Task: estimate the r2SCAN+U shifted to the HSE06 gap result for NaLiMn(CO3)(PO4) (P21).
Answer: long-wavelength refractive index 1.68, electronic dielectric constant 2.82, index of refraction n for 589 nm light 1.73, birefringence Δn at long wavelengths 0.172, birefringence (λ = 589 nm) 0.216 and Abbe coefficient 11

Task: estimate the r2SCAN+U shifted to the HSE06 gap result for ferrobustamite (Ca₅FeSi₆O₁₈).
Answer: long-wavelength refractive index 1.66, electronic dielectric constant 2.76, index of refraction n for 589 nm light 1.68, birefringence Δn at long wavelengths 0.013, birefringence (λ = 589 nm) 0.013 and Abbe coefficient 59